DFT results

According to r2SCAN+rVV10, a surface Hf atom (bonded to H and 6 O; 0.9 Å below the adsorbate-free surface's top heavy atom; one of 2 alike) beside intact adsorbed SiH4 on clean (-111) face of HfO2 in the monoclinic phase (surface concentration Γ = 0.76 nm⁻²) (remark: at best metastable, as a reacted form is lower) has a Hf–H bond length of 2.03 Å, a min. Hf-O bond distance of 2.06 Å and a longest Hf–O bond of 2.21 Å.